Simulation summary

HfPd₂Si₄V in P4/mmm
functional: PBEsol
formation energy: -0.52 eV per atom

AgCr₂O₈Sc in I-4m2
functional: r2SCAN
theoretical band gap: 0.81 eV

ordered BeSn₀.₅Ge₀.₅As₂ in I-4, under biaxial strain of +1% in the (001) plane
functional: HSE06
strain normal to the (001) plane: -0.739 %

Ag₂MgS₄Si in I-4
functional: PBEsol
elastic constant C13: 59.46 GPa
elastic constant C33: 82.73 GPa
elastic constant C44: 21.30 GPa
Poisson's ratio (Hill average): 0.379
longitudinal speed of sound in a polycrystal: 4.829 km/s
transverse speed of sound in a polycrystal: 2.132 km/s

TaZnGaSi in I-4m2
functional: HSE06
density of states within about 0.2 eV of the Fermi level: 0.313 states/eV per atom
mean Fermi velocity: 4.897 10⁵ m/s
shear modulus (Hill average): 90.51 GPa
Young's modulus (Hill average): 225.4 GPa
elastic constant C11: 260.9 GPa
elastic constant C12: 145.6 GPa

Al6As5Sb in C222
functional: r2SCAN
lattice constant a: 5.763 Å
lattice constant b: 17.27 Å
lattice constant c: 5.763 Å
density: 3.812 g/cm³
mean distance to the nearest neighbour: 2.479 Å
shortest distance from As to its first shell of neighbours: 2.463 Å

Cl₄InNa in I-4
functional: WC
remark: doubtful
hole mass (harmonic mean over directions): 2.634 m_e

BrCl₅LuRb₃ in P1
functional: r2SCAN
mean electronic relative permittivity: 2.436
long-wavelength refractive index (mean over directions): 1.561

Pt₂S₃Se₃V in P3m1
functional: optB88-vdW
density of states within about 0.2 eV of the Fermi level: 0.322 states/eV per atom
spin polarisation near the Fermi level: 68.94 %
largest spin moment on one atom: 1.339 μB

AgCuPbSe₄Zn in I-4
functional: PBEsol
density of states within about 0.2 eV of the Fermi level: 0.309 states/eV per atom
shear modulus (Hill average): 16.25 GPa
Young's modulus (Hill average): 44.60 GPa
elastic constant C11: 71.14 GPa
elastic constant C12: 52.90 GPa
elastic constant C13: 51.33 GPa

AgPt₂Sc in I4/mmm
functional: PET-MAD-S 1.6 (machine-learned potential)
elastic constant C44: 89.12 GPa
Poisson's ratio (Hill average): 0.305
longitudinal speed of sound in a polycrystal: 4.238 km/s
transverse speed of sound in a polycrystal: 2.245 km/s
elastic Debye temperature: 293.7 K

CuMgPd₂ in P4/mmm
functional: rSCAN
theoretical band gap: 0.00 eV

PdPtRhZr in Pmmm
functional: BEEF-vdW
bulk modulus: 188 GPa

MoN₃Ti₂Zr₆ in C2/m
functional: PBEsol
formation energy: -0.95 eV per atom

NiPdSi₂ in P4/mmm
functional: RPA@r²SCAN
formation energy: -0.15 eV per atom

In2SSe2 in Cc
functional: PBEsol
volume: 27.9 Å³ per atom

ordered Mg₀.₂₅Cd₀.₂₅Zn₀.₅Te₀.₇₅Se₀.₂₅ in Cm
functional: PET-OMAD-S (machine-learned potential)
volume: 29.2 Å³ per atom

ZrTe2 in R-3m, +1.2% uniaxial strain along [11-20]
functional: r²SCAN+D3(BJ)
lattice constant c: 20.86 Å
density: 5.957 g/cm³
mean distance to the nearest neighbour: 2.901 Å
shortest distance from Te to its first shell of neighbours: 2.901 Å
longest distance from Te to its first shell of neighbours: 2.910 Å
mean transverse strain: -0.244 %
observed: unstrained ZrTe2 (P-3m1): density 6.38 g/cm³

Al₄IrNi₂Rh in Pmm2
functional: PBEsol
formation energy: -0.82 eV per atom

CuScTe₂ in R3m
functional: PBEsol
remark: doubtful: the cell is unstable against strain in DFT
elastic constant C11: 61.69 GPa
elastic constant C12: 49.71 GPa
elastic constant C13: 32.10 GPa
elastic constant C33: 72.51 GPa
elastic constant C44: -28.37 GPa

CGe₇ in Pm
functional: r2SCAN
lattice constant a: 6.288 Å
lattice constant b: 3.802 Å
lattice constant c: 6.625 Å
density: 5.456 g/cm³
mean distance to the nearest neighbour: 2.232 Å
β of the conventional cell: 90.25 °

ordered Ga₀.₅Al₀.₅Sb in P2/m
functional: PET-OMAD-S (machine-learned potential)
lowest optical phonon at the zone centre (negative if imaginary): 37.68 cm⁻¹
mean lattice thermal conductivity at 300 K: 10.77 W/(m K)
mean lattice thermal conductivity at 300 K with a single isotope of each element: 10.89 W/(m K)

Hf₂Pt₉Ti in P-3m1, -2.25% biaxial (0001) strain at constant perpendicular cell length
functional: PBEsol
lowest optical phonon at the zone centre (negative if imaginary): 80.62 cm⁻¹

Au₂SbSi in R3m, at the lattice parameters of Au₂GaSb
functional: PBEsol
resistivity from phonons at 300 K (in the basal plane): 29.21 μΩ cm
resistivity from phonons at 300 K (along c): 33.41 μΩ cm
electron-phonon coupling constant λ: 1.324
electrons' mean free path at 300 K: 3.334 nm

EuIO₄Sb₂ in P4/mmm
functional: HSE06
magnetic moment: 0.75 μB per atom

Cs₂F₄O₂Os in C2/m
functional: HSE06
theoretical band gap: 3.17 eV

ordered In₀.₄Al₀.₄Ga₀.₂P₀.₈As₀.₂ in Imm2
functional: PBEsol+D3(BJ)
theoretical band gap: 1.23 eV

B₂EuIr₃ in P6/mmm
functional: PBEsol
remark: without LO-TO splitting
highest zone-center phonon: 645 cm⁻¹

AlInMgTe₄ in I-4, -2% uniaxial deformation along [100]
functional: PBEsol
energy relative to the unstrained cell: 0.951 meV/atom
uniaxial stress, positive in tension: -0.453 GPa

Cu₂HgS₂Se₂Si in Fmm2
functional: HSE06
theoretical band gap: 1.35 eV

Cu₃Pd in P6₃/mmc
functional: HSE06
remark: doubtful: it includes the strain energy of another functional's geometry
formation energy: -0.15 eV per atom

chalcopyrite-type GeP₂Zn, under biaxial strain of -1% in the (110) plane
functional: HSEsol+SOC
theoretical band gap: 1.76 eV
observed: unstrained GeP2Zn (chalcopyrite, I-42d): band gap 2.2 eV (0 K, direct)